crystal & space group & case & functional & result \\
\hline
CuTi$_{4}$Te$_{8}$ & P3m1, #156 & (0001) facet, slab: large & the study of adsorption in BEEF-vdW (on RPBE's structures) & σ$_{BEEF}$-vdW(ΔE$_{ads}$(Cl)) 0.33 eV \\
AgMg8Cd7Te16 & P1 & (100) surface, slab: large & the study of adsorption in BEEF-vdW (on RPBE's structures) & σ$_{BEEF}$-vdW(ΔE$_{ads}$(Cl)) 0.19 eV \\
Ni$_{4}$Al$_{3}$Si & R$\bar{3}$m, #166 & (11$\bar{2}$0) facet, slab: large & the study of adsorption in BEEF-vdW (on RPBE's structures) & σ$_{BEEF}$-vdW(ΔE$_{ads}$(Cl)) 0.20 eV; BEEF-vdW ensemble standard deviation of the OH adsorption energy 0.29 eV; Bayesian error estimate (BEEF-vdW) for the difference in chlorine and OH adsorption energies 0.15 eV \\